{"compound": "B1 HoAs (100)/body-centered cubic W (100) interface", "method": "r2SCAN+rVV10", "W_sep [J/m^2]": 2.67, "minimum distance across the interface d_min [Å]": 2.56, "Φ(film) − Φ(substrate) [eV]": -0.455}
{"compound": "cubic NdSe (100)/3C-Ag (100) interface", "method": "r2SCAN+rVV10", "W_sep [J/m^2]": 1.39, "minimum distance across the interface d_min [Å]": 3.26, "Φ(film) − Φ(substrate) [eV]": -1.53}
{"compound": "α-Ga (001)/tetragonal CuAl2 (101) interface, coincidence cell 4", "method": "r2SCAN+rVV10", "W_sep [J/m^2]": 1.70, "minimum distance across the interface d_min [Å]": 2.47, "Φ(film) − Φ(substrate) [eV]": -0.477}
{"compound": "face-centered cubic Pt (111)/hexagonal GaS (0001) interface", "method": "r2SCAN+rVV10", "remark": "this method failed a lab check: work of separation", "W_sep [J/m^2]": 0.757}
{"compound": "Fm-3m Ir(100) on Fm-3m NiO(100)", "method": "r2SCAN+rVV10", "remark": "this method failed a lab check: work of separation", "W_sep [J/m^2]": 1.98}
{"compound": "tetragonal MoSi2 (101)/cubic CdSe (110) interface", "method": "r2SCAN+rVV10", "remark": "this method failed a lab check: work of separation", "W_sep [J/m^2]": 1.24}
{"compound": "tetragonal HgCdTe2 (100) [zincblende (110)]/hexagonal CdSe (10-10) interface", "method": "r2SCAN+rVV10", "W_sep [J/m^2]": 0.259, "minimum distance across the interface d_min [Å]": 2.77, "interface dipole [eV]": -0.397}
{"compound": "orthorhombic YBO3 (100)/tetragonal CuGaS2 (110) interface", "method": "r2SCAN+rVV10", "W_sep [J/m^2]": 0.912, "minimum distance across the interface d_min [Å]": 1.90, "interface dipole [eV]": -2.11}